First-principles data

| compound | system | functional | remark | result |
|---|---|---|---|---|
| amorphous Ga2O3 | nearest metal to an H on metal at interstitial H (charge -1) | LAK ΔSCF on r2SCAN geometries | not checked against measurements; a learned potential made the glass; some sites aren't minima in HSE06; some sites include a lasting rearrangement of the glass; most sites probably have a lower form | Ga 2p ΔBE spread (1σ over the 16 selected sites that are Ga) 0.26 eV |
| monoclinic zirconium oxide | Ge replacing Zr (GeZr), net spin 1 μB at charge +1 and 0 μB at charge 0 | HISS | such values missed their lab check | Franck–Condon energy EFC in final charge state +1, from the ground-state geometry of initial charge state 0 1.28 eV; mean number of phonons emitted (Huang–Rhys factor) on relaxing in charge state +1 from the charge 0 geometry 31; effective phonon energy ħΩ in charge state +1, along the +1/0 configuration coordinate 36 meV; Franck–Condon energy EFC in final charge state 0, from the ground-state geometry of initial charge state +1 1.41 eV; mean number of phonons emitted (Huang–Rhys factor) on relaxing in charge state 0 from the charge +1 geometry 32; effective phonon energy ħΩ in charge state 0, along the +1/0 configuration coordinate 39 meV |
| CH3C(CH2)CH3/TiN(100) with mixed N/Ti termination | - | optB88-vdW//rev-vdW-DF2 | the same calculation in rev-vdW-DF2 missed its lab check | adsorption energy E_ads (negative = bound) -0.76 eV; formation energy ΔEf with respect to gaseous CH4 and H2 2.51 eV |
| the reaction COH* → CO* + H* on Al-terminated Al3Ta(110) | - | r2SCAN+rVV10//rev-vdW-DF2 | not checked against measurements | ΔE of reaction with adsorbates at infinite separation -0.52 eV |
| aqueous [B(C2H4NO2)(OH)3]⁻ | tetrahedral, singlet, ligand bound by 1 amine N; ligand, in any protonation state: glycinate | B3LYP-D4/C-PCM with no outer waters | - | B-N(amino) bond length 1.688 Å; minimum boron–oxygen bond length to an OH ligand 1.438 Å; longest B–OH bond 1.454 Å |
| an O vacancy in amorphous In-Ga oxide (In:Ga = 1:1) | mean over samples, Fermi level at the conduction band minimum, against ½O2 | HISS | a learned potential made the glass; not checked against measurements | formation energy of the most favorable site in the +2 charge state 2.82 eV; formation energy of the most favorable site in the 0 charge state 2.75 eV |
| gaseous AlH3(PMe3) | name: trihydrido(trimethylphosphine)aluminium | ωB97M-V without VV10//ωB97X-D3(BJ) | not checked against measurements | isotropic static electronic polarizability 14.9 Å3 |
| amorphous SiOCN with 11% H (modelled as Si40O40N18C10H14) | reaction Si-N + HCl → Si-Cl + H-N of one molecule with one Si-N bond, at one 1.81 Å bond picked as typical, with the attacked Si bonded to 2 O and 2 N, and the leaving N to 3 Si at angles of 106° and 127° to the bond | r2SCAN+rVV10 | not checked against measurements; the glass is a bond-switching model | pre-reaction complex (PRC) formation energy from the free gas molecule and the empty glass host -0.08 eV |
| WOI2 adsorbed on Si-terminated tetragonal WSi2(112) | - | RPBE//rev-vdW-DF2 | the same calculation in rev-vdW-DF2 missed its lab check on binding energies; the surface itself rearranges; some starts fell apart, so it may be short-lived | harmonic Gibbs free energy of adsorption at 10 Pa and 200 °C -1.45 eV; harmonic Gibbs free energy of adsorption at 10 Pa and 300 °C -1.14 eV; harmonic Gibbs free energy of adsorption at 10 Pa and 400 °C -0.82 eV |
| m-hafnium dioxide | interstitial B diffusion, path: the lowest for long-range travel along one line, charge +3 | hybrid DFT (HSE06) | a rival form or path lies close; not checked against measurements | migration volume (positive if pressure raises the barrier) -5.4 Å3; biaxial strain sensitivity of the activation energy for migration, (001) plane, tension positive -107 meV/%; change in migration barrier per unit tensile strain, uniaxial stress along [100] 39 meV/% |
| wurtzite Al0.75Sc0.25N with Zr on 12.5% of the cation sites and compensating vacancies on 4.17% of the cation sites | stress-free, one quasi-random Al28Sc12Zr6N48 cell, single domain | DFT (LDA) | not checked against measurements | piezoelectric tensor element e33 3.36 C/m²; piezoelectric tensor element e31 -0.73 C/m²; piezoelectric tensor element e15 -0.18 C/m²; e31,f -3.21 C/m² |
| aqueous conversion of [WO2(C2H4O2)2(OH)2] (distorted octahedral, singlet, ligand bound by 2 carboxyl O, protonated at carboxyl O ×2) to [WO2(C2H3O2)(C2H4O2)(OH)] (octahedral, singlet, ligand bound by 3 carboxyl O, protonated at carboxyl O) | balanced by liquid water; ligand, in any protonation state: acetate | LC-ωPBE-D3(BJ)/SMD//B3LYP-D4 with no outer waters | not checked against measurements | ΔG° at 25 °C 3.3 kJ/mol |